Task: estimate the DFT (PBE) result for Ta2AsP (P-6m2, No. 187).
Answer: c33 387.3 GPa and c44 186.9 GPa

Q: What does DFT (PBE) give for kesterite ZnAg2SiSe4?
A: The c33 is 61.20 GPa, the c44 is 22.05 GPa, the VRH Poisson's ratio is 0.348, the longitudinal wave velocity of the polycrystalline aggregate is 3.779 km/s, the aggregate shear-wave velocity VS is 1.822 km/s and the Debye temperature ΘD from the average sound velocity is 208.9 K.